First-principles data

Crystal; Case; Theory; Remark; Result
monoclinic gallia; vacancy-Al pair (V_O–Al_Ga), Ga site: 6-fold O coordination, mean distance 2.00 Å, O site: 4-fold Ga coordination, mean distance 2.01 Å, net moment 0 μB (q = +2) and 1 μB (q = +1), metastable geometry for q = +1; HSE06 hybrid DFT; "one charge is never the lowest (negative U); it has rearranged away from the named sites; the pair isn't bound at some charges; from an extrapolated curve; such values missed their lab check"; "relaxation energy (charge +1, from the geometry of charge +2) 0.89 eV; Huang Rhys factor (charge +1, from the geometry of charge +2) 31"
4H-carborundum; vacancy-Ge pair (V_Si–Ge_Si), both defects at cubic (k) sites of the Si sublattice, net magnetic moment 2 μB when the charge is -2 and 1 μB when it is -3; DD-r2SCAN; "the spin is unsure; the pair isn't bound at some charges; such values missed their lab check"; "relaxation energy (charge -2, from the geometry of charge -3) 0.35 eV; Huang Rhys factor (charge -2, from the geometry of charge -3) 4.8; effective phonon energy (charge -2, along the -2/-3 configuration coordinate) 65 meV; relaxation energy (charge -3, from the geometry of charge -2) 0.38 eV; Huang Rhys factor (charge -3, from the geometry of charge -2) 5.0; effective phonon energy (charge -3, along the -2/-3 configuration coordinate) 69 meV"